Simulation summary

Compound; Case; Method; Remark; lg of the substrate-to-substrate uptake rate ratio, Cu(111) divided by AlN, T = 150 °C; lg of the substrate-to-substrate uptake rate ratio, Cu(111) divided by AlN, T = 250 °C; lg of the substrate-to-substrate uptake rate ratio, Cu(111) divided by AlN, T = 350 °C
bare Cu(111) versus AlN(0001), with NH2 on three in four of the top Al atoms and NH3 on the rest; "initial uptake of HfCl4 after the inhibitor butylphosphonic acid (100 Pa; a layer with a one-molecule gap in each cell wherever it stays), precursor at 10 Pa"; transition-state theory on rev-vdW-DF2//r²SCAN+rVV10 (no better than guessing on published processes); "this method missed its lab check on sticking probabilities; first steps on ideal surfaces, not a film's selectivity; this approach missed its lab check on selectivity; uptake on Cu(111) is rough"; -13.2; -10.5; -8.7